DFT results

HSE06-D3(BJ)//r2SCAN+rVV10 gives a neutral Si atom on Ga's site in bare GaN (10-10) slab subjected to +3.0% in-plane strain (1.40 nm² simulation cell) (remark: r2SCAN+rVV10 missed its lab check; its electronic state is in doubt; may include the trapping of the dopant's carrier) an E_seg(6→surface), negative = favourable of -0.23 eV, an E_seg(6→2), negative = favourable of -1.05 eV, an E_seg(6→3), negative = favourable of -0.16 eV and a segregation energy from layer 6 to layer 4, negative if favorable of -0.22 eV.

ωB97M-V//r2SCAN+rVV10 predicts that a neutral Ge atom on Si's site in H-terminated Si(110) (1.25 nm² simulation cell) (remark: r2SCAN+rVV10 missed its lab check) has an E_seg(6→surface), negative = favourable of 0.13 eV, an E_seg(6→2), negative = favourable of -0.01 eV, an E_seg(6→3), negative = favourable of 0.00 eV and a segregation energy from layer 6 to layer 4, negative if favorable of 0.00 eV.

r2SCAN+rVV10 predicts that a neutral Si atom on In's site in clean InP(001)-(2×4) with surface heterodimers (2.77 nm² simulation cell) (remark: this method missed its lab check) has an E_seg(6→surface), negative = favourable of -0.02 eV, a segregation energy from the sixth atomic layer to the second atomic layer (a fourfold site next to one cation) (negative if favourable) of -0.33 eV, a segregation energy from the sixth atomic layer to the second atomic layer (a fourfold site next to two cations) (negative if favourable) of -0.28 eV, a segregation energy from the sixth atomic layer to the second atomic layer (a threefold site next to one cation) (negative if favourable) of -0.08 eV and a segregation energy from layer 6 to layer 4, negative if favorable of -0.46 eV.

RPBE//r2SCAN+rVV10 gives a neutral Zn atom on In's site in clean InP(001)-(2×4) with surface heterodimers (2.77 nm² simulation cell) (remark: r2SCAN+rVV10 missed its lab check) an E_seg(6→surface), negative = favourable of -0.08 eV, a segregation energy from the sixth atomic layer to the second atomic layer (a fourfold site next to two cations) (negative if favourable) of -0.13 eV, a segregation energy from the sixth atomic layer to the second atomic layer (a threefold site next to one cation) (negative if favourable) of -0.37 eV and a segregation energy from layer 6 to layer 4, negative if favorable of -0.07 eV.

RPBE//r2SCAN+rVV10 predicts that a neutral Al atom on Ga's site in clean GaAs(110) (1.35 nm² cell) (remark: r2SCAN+rVV10 missed its lab check) has an E_seg(6→surface), negative = favourable of 0.25 eV, an E_seg(6→2), negative = favourable of -0.02 eV, an E_seg(6→3), negative = favourable of 0.00 eV and a segregation energy from layer 6 to layer 4, negative if favorable of 0.00 eV.

r2SCAN+rVV10 predicts that a neutral P atom on Ge's site in Cl-terminated Ge(110) (1.36 nm² simulation cell) (remark: this method missed its lab check; includes the strain of a crowded layer) has an E_seg(6→surface), negative = favourable of -0.37 eV, an E_seg(6→2), negative = favourable of -0.30 eV, an E_seg(6→3), negative = favourable of -0.16 eV, a segregation energy from layer 6 to layer 4, negative if favorable of -0.02 eV and a segregation energy from the sixth atomic layer to the top atomic layer, with that site's Cl gone to the gas as ½ Cl2 (negative if favourable) of -0.18 eV.